Within HSE06, In3N2P [P3m1] (+1% uniaxial strain along [11-20]) is found to have a calculated bandgap energy of 0.00 eV.

PtNiCu2 [P4/mmm] was studied in vdW-DF2, where its calculated bandgap energy equals 0.00 eV.

Within HSE06, L12 MnNi3 [Pm-3m] (+1.6% (001) biaxial strain, out-of-plane dimension fixed) is found to have a calculated bandgap energy of 0.00 eV. In the lab, unstrained MnNi3 (ordered fcc, Pm-3m) shows a band gap of 0 eV (metallic, no gap).

Within HSE06, NbGe2 [I4/mmm] (on the lattice of VGe2) is found to have a calculated bandgap energy of 0.00 eV. In experiments on unstrained NbGe2 (phase not stated), the band gap is 0 eV (metallic, no gap).

Within HSE06, CrPt5 [P4/mmm] is found to have a calculated bandgap energy of 0.00 eV.

Within HSE06, La3Zn2Ga [P4/mmm] (-1.5% (100) biaxial strain) is found to have a calculated bandgap energy of 0.00 eV.

Within PBEsol, Nb3Ru [Fm-3m] (at 5 GPa) is found to have a calculated bandgap energy of 0.00 eV.

Within LDA, GaAl3PAs3 [Amm2] (+1.5% (001) biaxial strain) is found to have a calculated bandgap energy of 0.97 eV.